Within PBEsol at r²SCAN's lattice, the nitrogen-vacancy (NV) center in diamond (carbon) (defect charge +1, point group C3v) is found to have a mean distance from N to 3 C neighbours (for the defect's N) of 1.479 Å.